Calculated properties

SCAN+rVV10 predicts that a neutral platinum self-interstitial in La₂Pt₄Al₃Si (space group P-4m2, No. 115) (30-atom host supercell) has a density of electronic states g(E) within roughly 0.4 eV on either side of the Fermi level of 0.506 states/eV per atom.

rev-vdW-DF2 predicts that HfGeTe(1 0 0) (space group P4/nmm, No. 129) (film 3.8 angstroms in thickness) (remark: doubtful) has an E_vac − EF of 4.45 eV.

DFT (PBEsol) predicts that Nb₂VO₆ (space group P4₂/mnm, No. 136) (remark: not the ground state) has a density of electronic states g(E) within roughly 0.4 eV on either side of the Fermi level of 0.490 states/eV per atom, a spin polarization P close to the Fermi level of 31.35 % and a largest atomic spin magnetic moment of 1.553 μB.

PET-OMAD-S (machine-learned potential) predicts that the (11-20) surface of LiLuTe2 (space group R-3m) (14.7 Å film) has a surface energy of 0.50 J m-2.

DFT (PBEsol) gives Sc₃Cu₃SeS₅ (space group P31m, No. 157) an average electron effective mass of 0.70 m_0.

DFT (r2SCAN) predicts that sodium nickel oxide(0 1 0) (space group Pmmn, No. 59) (film 11.3 angstroms in thickness) has a density of electronic states g(E) within roughly 0.2 eV on either side of the Fermi level of 0.244 states/eV per atom.

DFT (r2SCAN) predicts that Ca₂Rh₄InSb₃ (space group P-4m2, No. 115) has an a-axis lattice constant of 4.360 Å and a c of 11.05 Å.

BLYP gives Ir₂PtNiAl₄(1 1 0) (space group P4mm, No. 99) (film 10.4 angstroms in thickness) an E_vac − EF of 4.33 eV.

DFT (PBEsol) gives HfZr₃Ti₄N₈ (space group R3m, No. 160) a density of electronic states g(E) within roughly 0.4 eV on either side of the Fermi level of 0.372 states/eV per atom.

DFT (r2SCAN) gives neutral oxygen at an interstitial site in Ta₂CoAl₃ (space group P6₃/mmc, No. 194) (pure-element reservoirs, 36-atom supercell) a formation energy of -1.59 eV.

hybrid DFT (HSE06) predicts that aluminum on the platinum site in platinum(II) sulfide (space group P4₂/mmc, No. 131) (1 out of 16) has a computed widest gap in the density of states around EF of 0.844 eV and a computed E_LUMO − E_HOMO of 0.000 eV. As measured, undoped PtS (P42/mmc) has a band gap of 0.64 eV (thermal gap).

DFT (r2SCAN) predicts that eta-AuSn₄(0 1 0) (space group Ccce, No. 68) (film 5.9 angstroms in thickness) has an avg. NN distance rNN of 2.829 Å, a slab thickness between the outermost nuclei of 2.872 Å and a shortest nearest-neighbor distance of 2.829 Å.

hybrid DFT (HSE06) gives germanium on the arsenic site (9-fold site) in CaRh₆As₄ (space group P-6m2, No. 187) (1 out of 12) a density of electronic states g(E) within roughly 0.4 eV on either side of the Fermi level of 0.343 states/eV per atom.

PET-OMAD-S (machine-learned potential) predicts that LaYRhCu (space group F-43m, No. 216) has a speed of sound (longitudinal, polycrystalline) of 3.740 km s⁻¹, an aggregate shear-wave velocity VS of 1.587 km s⁻¹ and an elastic Debye temperature θD of 193.1 K.

DFT (PBEsol) gives a neutral germanium self-interstitial in La₂Ni₂GeAs (space group P-6m2, No. 187) (24-atom host supercell) a density of electronic states g(E) within roughly 0.4 eV on either side of the Fermi level of 0.597 states/eV per atom.

hybrid DFT (HSE06) predicts that dihafnium selenide(0001) (space group P6₃/mmc, No. 194) (film 12.2 angstroms in thickness) has a density of electronic states g(E) within roughly 0.2 eV on either side of the Fermi level of 1.034 states/eV per atom.